DFT results

Within r2SCAN+rVV10, the reaction NH3(g) → NH2* + H* (dissociative adsorption; NH2 goes to the Ga atom and H to the N atom) at two bonded surface atoms (bare Ga and bare N) on clean GaN(10-10) surface (1.32 nm² cell) (remark: a state may be no true minimum) is found to have a new N-Ga bond length in the product of 1.86 Å and a new H-N bond length in the product of 1.02 Å.